compound & space group & case & theory & remark & result \\
\hline
Li_i in amorphous TiB2 & - & inserted into the largest voids, then relaxed, average over sites & DFT (r2SCAN) & not checked against measurements; a learned potential made the glass; the glass settled further at some sites & solution energy with bulk lithium as the reference state -0.29 eV \\
a-Y2O3 & - & one He atom, guest in the most stable position of one cell, its centre 2.25 Å from the nearest atom of the empty glass, nearest guest–host pair He–Y at 2.32 Å & r2SCAN on r2SCAN+rVV10 geometries & not checked against measurements; a learned potential made the glass & insertion energy (from the gas phase, negative when bound) 0.45 eV \\
a-CaMgSi2O6 & - & one He atom, guest in the most stable position of one cell, its centre 2.59 Å from the nearest atom of the empty glass, nearest guest–host pair He–Ca at 2.60 Å & r2SCAN on r2SCAN+rVV10 geometries & not checked against measurements; a learned potential made the glass & insertion energy (from the gas phase, negative when bound) 0.09 eV \\
NbAl3 & I4/mmm & Sn on Nb's site, rich limits set by the pure elements or spontaneous vacancies, ignoring other compounds & PBEsol on r2SCAN geometries & not checked against measurements & solution energy of Sn under Nb-rich conditions, relative to bulk Sn 4.41 eV; solution energy of Sn under Al-rich conditions, relative to bulk Sn 2.71 eV \\
tetragonal Ta4N3 & No. 139 & vanadium at the Ta position, defect rock-salt structure with ordered vacancies, lowest of the crystallographically distinct sites & DFT (r2SCAN) & not checked against measurements; the ideal crystal is unstable in this method & defect formation energy of dissolved V, chemical potentials fixed by bulk V and bulk Ta -0.24 eV \\
Nb_i in amorphous Si3N4 & - & q = +4, midgap Fermi level, mean over the most stable site in each supercell & DD-PBE0 on r2SCAN geometries & not checked against measurements; a learned potential made the glass; the guest binds to a flaw of the glass in some cells & formation energy with μ_Nb set to the energy of an isolated Nb atom -1.99 eV \\
tetragonal Ti2CN & No. 141 & B_i, most stable site, B next to 1 N and 2 C and 1 Ti, B taken from α-rhombohedral B & PBEsol on rescaled r2SCAN geometries & not checked against measurements & solution energy without ZPE correction 3.29 eV \\
trigonal ditungsten carbide & No. 162 & Nb_W, element-rich limits at μi = μi(pure element) or where a vacancy formation energy reaches zero, other compounds neglected & RPBE on r2SCAN geometries & not checked against measurements & solution energy of Nb under W-rich conditions, relative to bulk Nb -1.05 eV; solution energy of Nb under C-rich conditions, relative to bulk Nb -1.10 eV \\
cubic ruthenium monosilicide & No. 221 & Pd_Si, element-rich limits at μi = μi(pure element) or where a vacancy formation energy reaches zero, other compounds neglected & DFT (r2SCAN) & not checked against measurements; may not be converged with the cell's size & solution energy of Pd under Ru-rich conditions, relative to bulk Pd 1.43 eV; solution energy of Pd under Si-rich conditions, relative to bulk Pd 1.70 eV \\
cubic trimolybdenum silicide & No. 223 & Ag_Mo & RPBE on r2SCAN geometries & not checked against measurements & defect formation energy of dissolved Ag, chemical potentials fixed by bulk Ag and bulk Mo 3.01 eV \\
orthorhombic nickel monosilicide & No. 62 & bound C–vacancy pair, with the vacancy on the Si site,, C coordinated by 5 Ni, vacancy formation energy included, C from CH4 releasing H2, removed Si referenced to elemental Si & PBEsol on rescaled r2SCAN geometries & not checked against measurements & solution energy without ZPE correction 4.82 eV; solution energy with zero-point vibrational energy (ZPVE) evaluated at the r2SCAN level 4.24 eV \\
hexagonal hafnium diboride & No. 191 & bound H–vacancy pair, with the vacancy on the Hf site,, H adjacent to 1 B, relative to the defect-free crystal and gas-phase H2, pure Hf as reservoir for the removed Hf & RPBE on rescaled r2SCAN geometries & not checked against measurements & solution energy without ZPE correction 4.94 eV; solution energy with zero-point vibrational energy (ZPVE) evaluated at the r2SCAN level 5.04 eV \\
hexagonal Ta5N6 & No. 193 & Mg_Ta, lowest-energy inequivalent site & RPBE on r2SCAN geometries & not checked against measurements & defect formation energy of dissolved Mg, chemical potentials fixed by bulk Mg and bulk Ta -1.24 eV \\
TaSi2 & P6222 & B trapped at a vacancy of Ta, B next to 4 Si, including the vacancy's formation, B taken from α-rhombohedral B, removed Ta referred to the pure element & r2SCAN+rVV10 on rescaled r2SCAN geometries & not checked against measurements & solution energy without ZPE correction 4.37 eV \\
cubic tantalum carbide & No. 225 & P_i, ground-state configuration, P kicks out C and occupies its site, 1 C neighbours, host C off lattice sites, P supplied by PH3 with H2 evolved & RPBE on rescaled r2SCAN geometries & not checked against measurements; the small cell strains the interstitial, raising its energy & solution energy without ZPE correction 7.04 eV; solution energy with zero-point vibrational energy (ZPVE) evaluated at the r2SCAN level 6.89 eV \\
ZrB2 & P6/mmm & interstitial Pt & PBEsol on r2SCAN geometries & not checked against measurements; may not be converged with the cell's size; it pushes an atom of B off its site & E_sol(Pt) vs. bulk Pt 7.43 eV \\
interstitial Y atom in fluorinated silicate glass (SiOF) containing 7% F & - & q = +2, midgap Fermi level, mean over the most stable site in each supercell & PBEsol on r2SCAN geometries & not checked against measurements; the glass is a bond-switching model & solution energy with bulk yttrium as the reference state 0.52 eV; formation energy with μ_Y set to the energy of an isolated Y atom -4.09 eV \\
PtAl2 & Fm-3m & interstitial F, most stable site, F next to 2 Al, host Pt displaced off the lattice sites, F taken from HF with release of H2 & PBEsol on rescaled r2SCAN geometries & not checked against measurements; the lowest interstitial has a host atom off its site, which may take a high barrier to reach; in the undisturbed crystal it would dissolve less, bind to vacancies more strongly and perhaps move faster & solution energy without ZPE correction 0.61 eV; solution energy with zero-point vibrational energy (ZPVE) evaluated at the r2SCAN level 0.54 eV \\
tetragonal ditungsten nitride & No. 141 & Cr_W & PBEsol on r2SCAN geometries & not checked against measurements; the host's order may not be its lowest & defect formation energy of dissolved Cr, chemical potentials fixed by bulk Cr and bulk W -0.30 eV \\
cubic trinickel silicide & No. 221 & bound I–vacancy pair, with the vacancy on the Si site,, I adjacent to 12 Ni, relative to the defect-free crystal and gas-phase I2, pure Si as reservoir for the removed Si & RPBE on rescaled r2SCAN geometries & not checked against measurements & solution energy without ZPE correction 4.54 eV; solution energy with zero-point vibrational energy (ZPVE) evaluated at the r2SCAN level 4.56 eV \\
Hf_i in amorphous Ru72B28 & - & inserted into the largest voids, then relaxed, average over sites & DFT (r2SCAN) & not checked against measurements; a learned potential made the glass & solution energy with bulk hafnium as the reference state -0.73 eV; saddle-point energy of the lowest-barrier hop relative to bulk Hf 1.16 eV \\
tetragonal Ta4N5 & No. 87 & La_Ta, element-rich limits at μi = μi(pure element) or where a vacancy formation energy reaches zero, other compounds neglected & optB86b-vdW on r2SCAN geometries & not checked against measurements & solution energy of La under Ta-rich conditions, relative to bulk La 2.52 eV; solution energy of La under N-rich conditions, relative to bulk La -0.03 eV \\
an extra Ti atom in amorphous Si2N2O & - & charge +2, Fermi level at mid-gap, mean over cells' lowest sites & DD-PBE0 on r2SCAN geometries & not checked against measurements; a learned potential made the glass; the guest binds to a flaw of the glass in some cells; this method may prefer other sites & formation energy with μ_Ti set to the energy of an isolated Ti atom -4.23 eV \\
interstitial metal impurity, Sb, in hydrogenated amorphous Si with 10 at.% H & - & q = -1, midgap Fermi level, mean over the most stable site in each supercell & DD-PBE0 on r2SCAN geometries & not checked against measurements; a learned potential made the glass; an electronic state is unsure; the glass settled further in some cells & formation energy with μ_Sb set to the energy of an isolated Sb atom -2.51 eV \\
hexagonal palladium silicide & No. 189 & La_Si, lowest-energy inequivalent site & RPBE on r2SCAN geometries & not checked against measurements & defect formation energy of dissolved La, chemical potentials fixed by bulk La and bulk Si 0.56 eV \\
Pt_i in amorphous Ru70Ta30 & - & inserted into the largest voids, then relaxed, average over sites & RPBE on r2SCAN geometries & not checked against measurements; a learned potential made the glass & solution energy with bulk platinum as the reference state -0.48 eV; saddle-point energy of the lowest-barrier hop relative to bulk Pt 1.31 eV \\
orthorhombic titanium monosilicide & No. 62 & bound P–vacancy pair, with the vacancy on the Ti site,, P with 2 Si and 6 Ti neighbors, one Si having left its site to become an antisite on the Ti sublattice, including vacancy formation, P from PH3 with H2 as by-product, Ti chemical potential from pure Ti & r2SCAN+rVV10 on rescaled r2SCAN geometries & not checked against measurements & solution energy without ZPE correction 3.50 eV; solution energy with zero-point vibrational energy (ZPVE) evaluated at the r2SCAN level 3.31 eV \\
orthorhombic dinickel silicide & No. 62 & Be_Si, element-rich limits at μi = μi(pure element) or where a vacancy formation energy reaches zero, other compounds neglected & RPBE on r2SCAN geometries & not checked against measurements & solution energy of Be under Ni-rich conditions, relative to bulk Be -1.22 eV; solution energy of Be under Si-rich conditions, relative to bulk Be 0.32 eV \\
amorphous MgSiO3 & - & one triplet O2 molecule, at one cell's lowest site, centred 2.25 Å from the nearest atom of the undisturbed glass, closest contact O to Mg 2.48 Å & r2SCAN+rVV10 & not checked against measurements; a learned potential made the glass; the search can miss sites where the gas takes an electron or reacts & insertion energy (from the gas phase, negative when bound) 0.29 eV; E_sol(with ZPE) − E_sol(without ZPE) 0.04 eV \\
Mo2C & Pbcn & Os on Mo's site, rich limits set by the pure elements or spontaneous vacancies, ignoring other compounds & DFT (r2SCAN) & not checked against measurements & solution energy of Os under Mo-rich conditions, relative to bulk Os 1.17 eV; solution energy of Os under C-rich conditions, relative to bulk Os 0.92 eV \\
IrAl & Pm-3m & interstitial Br, most stable site, Br taken from Br2 gas & RPBE on rescaled r2SCAN geometries & not checked against measurements; the real crystal is probably full of vacancies, unlike this ideal one; the small cell strains the interstitial, raising its energy & solution energy without ZPE correction 10.19 eV; solution energy with zero-point vibrational energy (ZPVE) evaluated at the r2SCAN level 10.23 eV \\
cubic iridium & No. 225 & Be_Ir & DFT (r2SCAN) & not checked against measurements & E_sol(Be) vs. bulk Be -0.28 eV \\